crystal; space group; case; method; remark; result
reconstructed clean β-Si3N4(0001); -; one impact of a neutral 15 eV Ar atom, incident along the normal, aimed at a point 0.1 Å from the highest Si atom, on a line that passes 0.10 Å from Si 0.6 Å below the top and 1.66 Å from N at the top, slab at 0 K, at the moment of the greatest force on the projectile; r2SCAN molecular dynamics; one trajectory, not a mean; "force experienced by the projectile 28.8 eV/Å; projectile–Si nearest-neighbor distance 1.62 angstrom; depth of the incident particle beneath the highest host atom (negative when above) -0.89 angstrom; projectile KE 3.75 eV"
amorphous In-Ga mixed oxide with a molar In-to-Ga ratio of 1:1; -; "O atom (neighbours Ga at 1.86 Å (which has 4 O), In at 2.20 Å (6 O), In at 2.30 Å (3 O), In at 2.56 Å (6 O); 5.27 Å from the defect) at an O vacancy holding one H (charge 0; as H on metal; the missing O was bonded to 3 In and 1 Ga; nearest metals Ga at 2.1 Å, In at 2.5 Å, In at 2.7 Å, In at 3.2 Å and In at 3.2 Å)"; LAK on r2SCAN geometries; "a learned potential made the glass; this form is never the stable one in HSE06"; "integrated s spin density within the atom's PAW sphere 0.005 electrons; p-orbital spin population in the atom's PAW sphere 0.049 electrons"
Si–N bond cleavage by aqueous HF2⁻ in the silicon nitride cluster model Si(NH2)2(OH)-NHSiH3; -; 2 additional explicit H₂O, etchant at 1 mol L⁻¹, associative reaction path; LC-ωPBE-D3(BJ)/SMD//B3LYP-D4; "this method missed its lab check; the change with temperature is unreliable; probably overstates the barrier, as another protonated group would leave first; ωB97M-V's Si-N barriers are far below those from measured etch rates"; lg(k/s⁻¹) per bond from Eyring theory at 80 °C and c(etchant) = 1 mol/L 1.4
monoclinic hafnium oxide; P21/c; (N_i + Ta_Hf) complex, ground-state structure at each charge state q; DD-r2SCAN; "the pair may not be bound; not checked against measurements"; "V_rel (q = +3, E_F = VBM) -0.5 Å³; relaxation volume (charge state +3, electron reservoir at the CBM) 3.3 Å³"
SiF(CH3)3(a) → Si(CH3)3(a) + F(a) on the Pt(111) facet; -; -; rev-vdW-DF2; this method missed its lab check; "energy barrier for the surface reaction from the adsorbed initial state 1.38 eV; apparent activation barrier, referenced to the gas-phase reactant 0.91 eV"
amorphous In-Ga mixed oxide with a molar In-to-Ga ratio of 1:2; -; O atom (bonded to 2 In and 1 Ga at 1.88 to 2.19 Å), quenched, defect-free, sample ID 7; HSE06 on r2SCAN geometries; "such values missed their lab check; a learned potential made the glass"; oxygen-17 quadrupolar coupling C_Q 4.48 MHz
amorphous Ga-Zn oxide (Ga:Zn = 2:1); -; "Ga atom (with a share of the trapped electrons; neighbours O at 1.87, 1.92 and 1.93 Å; nearest metal Ga at 2.52 Å; 1.55 Å from the defect) at an O vacancy (charge 0; the missing O was bonded to 2 Ga and 1 Zn; nearest metals Ga at 1.5 Å, Ga at 1.6 Å, Zn at 2.4 Å, Zn at 3.1 Å and Ga at 3.2 Å)"; HSE06 ΔSCF on r2SCAN geometries; "not checked against measurements; a learned potential made the glass"; core-electron binding energy shift ΔCEBE of Ga 2p from the Ga mean in the defect-free film -0.54 eV
reaction AlH3(N(CH3)3)* → AlH2(N(CH3)3)* + H* on Al/Ni-terminated NiAl(110) precovered with 1.2 iPr-amd per nm²; -; 1.64 nm² cell, iPr-amd: N,N'-diisopropylacetamidinate; optB88-vdW//rev-vdW-DF2; the same calculation in rev-vdW-DF2 missed its lab check on clean surfaces' barriers; "energy barrier for the surface reaction from the adsorbed initial state 0.21 eV; apparent activation barrier, referenced to the gas-phase reactant -1.47 eV"
regular Ge-Ge bond with added H near the GeO2/Ge(001) interface (model 2); -; 0.0 Å deep in Ge, measured from interface 1; r²SCAN; "one site in one model; one charge is only metastable; the same calculation in HSE06 missed its lab check"; ε(0/-1) − E_VBM, Ge -0.04 eV
niobium carbide; Fm-3m; Rh_C; r²SCAN; not checked against measurements; Rh impurity formation energy, referenced to bulk Rh and diamond 3.33 eV
A-lanthanum oxide; -; (N_O + Hf_La) complex, charge -2, on the O site with 4 La at 2.37 to 2.45 Å, atom: Hf with 1 N at 2.02 Å and 4 O at 2.07 to 2.23 Å, part of the defect; r2SCAN ΔSCF; "such values missed their lab check, which had only other elements; the frozen core may make Hf's shifts 10 to 20% too large"; "Hf 4f core-level binding energy shift relative to substitutional Hf on the La site in charge state +1 -1.36 eV; Hf 4f BE shift due to initial-state effects, relative to the Hf-on-La defect at q = +1 -0.86 eV; core-hole screening contribution to the Hf 4f binding-energy shift with respect to substitutional Hf_La with charge +1 -0.50 eV"
*AlH(CH3)2F → *Al(CH3)2F + *H on the Al/Ru-terminated RuAl(110) facet; -; -; rev-vdW-DF2; "this method missed its lab check; the saddle has no imaginary mode on a rigid slab; the saddle is mainly another motion than the bond's breaking"; energy barrier for the surface reaction from the adsorbed initial state 0.00 eV
ZrO2:Ge,Ce (3.12 and 3.12 cat%, respectively) in the monoclinic P21/c phase; -; zero stress, one Zr30GeCeO64 special quasirandom structure (SQS); PBEsol; not checked against measurements; E − E_Pca2_1 -42.6 meV per formula unit
(100)-oriented Ge slab with a 2×1 reconstruction and every dimer atom singly terminated by Cl; -; one impact of a neutral 25 eV Ar atom, perpendicular incidence, path 0.90 Å from Cl lying 2.0 Å above the top and 0.65 Å from Ge lying at the top itself, slab temperature 0 K; r2SCAN+rVV10 on r2SCAN geometries; "not checked against measurements; one trajectory, not a mean"; E_final − E_initial (relaxed slab + outgoing species at rest vs. untouched slab + free projectile) 1.64 eV
added bromine atom in amorphous WSi2; -; averaged over supercells, no ZPE correction; r²SCAN; "not checked against measurements; the glass itself settled at a site, which makes this unsure; a site's energy may be too low, if the glass itself settled; a most stable site has a host atom moved to another place, and a lower one may have been missed; a learned potential made the glass"; dissolution energy per atom from gaseous Br2 at the most stable site 1.53 eV
hydroxylated α-Al2O3(1-102), with 4.1 terminal OH and 4.1 bridging OH per nm²; -; "surface Al atom (bonded to 5 O, and to Cl of the adsorbate; 1.6 Å below the adsorbate-free surface's top heavy atom) beside reacted SiMe3Cl (split into C3H9Si (on O) and Cl (on Al)), coverage 0.82 per nm²"; r2SCAN+rVV10; other products may be lower; "smallest bond length d(Al–O) 1.79 angstrom; maximum bond distance r_max(Al–O) 2.03 angstrom; d(Al–Cl_ads) 2.31 angstrom"
V_S carrying 2 extra H atoms near the amorphous HfO2/single-layer WS2 interface; -; within 1L WS2, 1.5 Å away from interface no. 1; HSE06+D3(BJ); "one site in one model; the passivant doesn't stay bonded at the defect; its depth differs with its charge; this method missed its lab check"; "E_t − E_V (+2/+1, ML WS2) 1.31 eV; E_t − E_V (+1/0, ML WS2) 1.55 eV"
amorphous In-Ga mixed oxide with a molar In-to-Ga ratio of 3:1; -; "O atom (bonded to 3 In and 1 Ga; 3.04 Å from the defect) at interstitial H (charge +1; as a hydroxyl; nearest metals In at 2.7 Å, In at 2.7 Å, In at 2.8 Å, In at 2.9 Å and In at 3.0 Å)"; r²SCAN; "not checked against measurements; a learned potential made the glass; includes a lasting rearrangement of the glass; without the cell's charged background, about 0.2 eV higher per unit of positive charge; with the core hole its sign may differ"; "O 1s BE shift (initial state only) vs. mean O BE of the defect-free film -0.09 eV; initial-state ΔBE(O 1s) vs. the same atom without the defect 0.17 eV"
amorphous In-Ga-Zn oxide (In:Ga:Zn = 3:1:1); -; In atom (bonded to 5 O at 2.08 to 2.30 Å), defect-free, quenched sample 5; HSE06 on r2SCAN geometries; "such values missed their lab check, which had only other elements; a learned potential made the glass"; quadrupole coupling constant C_Q of ¹¹⁵In -164 MHz
Mg diffusion along the Σ7 (321)[-111] symmetric tilt grain boundary in fcc Al; -; -; RPBE; "the same calculation in r2SCAN missed its lab check; may depend on the cell's width"; "migration activation energy E_m of interstitial(cy) Mg parallel to [-111] 0.80 eV; migration activation energy E_m of interstitial(cy) Mg parallel to [1-45] 0.80 eV"
amorphous In-Zn mixed oxide with a molar In-to-Zn ratio of 1:1; -; "O atom (bonded to 4 In; 3.24 Å from the defect) at interstitial H (charge -1; as a hydroxyl; nearest metals In at 2.5 Å, In at 2.5 Å, In at 2.7 Å, Zn at 2.8 Å and In at 2.9 Å)"; HSE06 on r2SCAN geometries; "such values missed their lab check; a learned potential made the glass; it may ionize in a larger cell; metals trap two of the electrons, and in HSE06 such forms are almost never as stable as charge +1"; oxygen-17 quadrupolar coupling C_Q 3.06 MHz
2H-aluminum nitride; -; (Zr_Al + Hf_Al) complex, charge 0, spin 1, about Cs symmetry, nucleus: Zr with 5 N at 2.09 to 2.79 Å, part of the defect and with the most spin; r2SCAN on HSE06 geometries; "hardly checked against measurements for such a metal; the ground state is unsure; much of the isotropic part may be the PAW potential's error; the isotropic part is numerically unsure by about 3 MHz; the orbital term is left out, and may be large; the isotropic part lacks core polarization; in a test radical the isotropic part was over 25% off the all-electron value"; ⁹¹Zr isotropic hyperfine coupling constant -3.88 MHz
amorphous In-Zn mixed oxide with a molar In-to-Zn ratio of 1:2; -; "Zn atom (with a share of the trapped electrons; neighbours O at 1.93 and 2.00 Å; nearest metal Zn at 2.55 Å; 1.6 Å from the defect) at an O vacancy holding one H (charge -1; as H on metal; the missing O was bonded to 4 Zn; nearest metals Zn at 1.6 Å, Zn at 1.6 Å, Zn at 1.8 Å, Zn at 2.1 Å and Zn at 3.3 Å)"; LAK ΔSCF on r2SCAN geometries; "not checked against measurements; a learned potential made the glass; it may ionize in a larger cell; metals trap two of the electrons, and in HSE06 such forms are almost never as stable as charge +1; without the cell's charged background, about 0.2 eV higher per unit of positive charge"; core-electron binding energy shift ΔCEBE of Zn 2p from the Zn mean in the defect-free film 0.38 eV
the reaction N2H4* + I* → NH2NH* + HI* on Mo(110) precovered with 5.3 I per nm²; -; 1.12 nm² cell; optB88-vdW//rev-vdW-DF2; "the same calculation in rev-vdW-DF2 missed its lab check on clean surfaces' barriers; the barrier may be too high, as the path starts above the reactants' lowest state"; "reverse barrier referenced to the products adsorbed separately 0.88 eV; transition-state energy relative to that on the clean surface, both referenced to the gas phase 0.97 eV"